Simulation summary

1. monoclinic HfO2 (P21/c), Bi on Hf's site, with the pure elements as reservoirs: HSE06 (remark: a hybrid suits this metal reservoir poorly; not checked against measurements) defect formation enthalpy with the Fermi energy at midgap 8.46 eV, stable charge state q at midgap E_F -1 e, charge-state +1 formation energy (E_F at the VB maximum) 7.25 eV, charge-state -1 formation energy (E_F at the VB maximum) 11.30 eV
2. ferroelectric LiNbO3 (R3c), As on Li's site, with the pure elements as reservoirs: rev-vdW-DF2 with HSE06 band edges (remark: not checked against measurements) defect formation enthalpy with the Fermi energy at midgap 1.89 eV, stable charge state q at midgap E_F 4 e